We ran PET-OMat-S (machine-learned potential) on In₆TeS₁₂ (R3̄, no. 148) (remark: doubtful: it relaxed to a cell whose proportions differ from the given one's by over 8%) and found that its shear modulus (Hill average) is 10.99 GPa, its Young's modulus (Hill average) is 28.73 GPa, its elastic constant C11 is 34.95 GPa, its elastic constant C12 is 13.24 GPa, its elastic constant C13 is 21.30 GPa and its elastic constant C33 is 51.77 GPa.